First-principles data

r2SCAN on HSE06 geometries gives the complex formed by a substitutional aluminum impurity at the silicon site and a substitutional oxygen impurity at the carbon site (Al_Si–O_C) in 4H-SiC (4H polytype, charge 0, spin 1/2, on the hexagonal site of C and the quasi-cubic site of Si, about C1 symmetry, nucleus: Si with 4 C at 1.87 to 1.89 Å, 2.9 Å from the atom with the most spin, the highest in isotropic coupling's size of 3 such) (remark: the isotropic part lacks core polarization) an isotropic ²⁹Si hyperfine coupling a of -42.1 MHz and an axial ²⁹Si hyperfine coupling b (A∥ = a + 2b) of -2.40 MHz.